First-principles data

trigonal Y2AlN3 (P-3m1, No. 164), under 8 GPa by PW91 => computed band gap 0.4 eV
cubic ordered Hf0.25Zr0.75Se2 (P-43m, No. 215), under 2 GPa by HSE06@PBE => computed band gap 1.5 eV
trigonal Ge2Sc2S5 (P-3m1, No. 164) by HSE06 hybrid DFT => computed band gap 1.4 eV
A7 antimony, +2.4% biaxial (0001) strain at constant perpendicular cell length by DFT (PBEsol) => computed band gap 0.0 eV; vs experimental value: unstrained Sb (amorphous): band gap = 0.1 eV
tetragonal RbKPb2Cl6 (P4/mmm, No. 123) by HSE06 hybrid DFT => computed band gap 2.3 eV
monoclinic In5Sn (C2/m, No. 12), (010) in-plane biaxial strain of -1.5% by DFT (PBE) => computed band gap 0.0 eV
Ge2TiSbTe5 (P3m1), -1% uniaxial strain along [11-20] by rev-vdW-DF2 => computed band gap 0.0 eV
tetragonal TaVS5 (I4mm, No. 107) by DFT-LDA => computed band gap 0.0 eV
trigonal HfSn3Se8 (P-3m1, No. 164), (0001) in-plane biaxial strain of -3.6% by SCAN => computed band gap 0.3 eV
Zr3Ag3Hg2 (Pmm2) by WC => computed band gap 0.0 eV
cubic TlCl (thallium chloride) (Fm-3m, No. 225), +2.25% uniaxial deformation along [001], cell otherwise fixed by HSE06@PBE => computed band gap 3.4 eV; vs experimental value: unstrained TlCl (cubic, Pm-3m): band gap = 3.2 eV
orthorhombic GeO2 (germanium dioxide) (C222_1, No. 20) by DFT-LDA => computed band gap 3.2 eV; vs experimental value: GeO2 (rutile, P42/mnm): optical gap = 5.35 eV (direct-allowed transition)